| Crystal | Case | Theory | Remark | Result |
|---|---|---|---|---|
| gaseous SiH2(OEt) | name: ethoxodihydridosilicon | ωB97X-D3(BJ) | - | zero-point energy E_ZP 2.359 eV |
| added ruthenium atom in amorphous SiOₓ at x = 1.5 | q = +2, midgap Fermi level, mean over the most stable site in each supercell | r2SCAN+rVV10 on r2SCAN geometries | not checked against measurements; the glass is a bond-switching model; the glass settled further in some cells | solution energy referenced to bulk Ru 4.48 eV; solution energy relative to a free Ru atom -2.19 eV |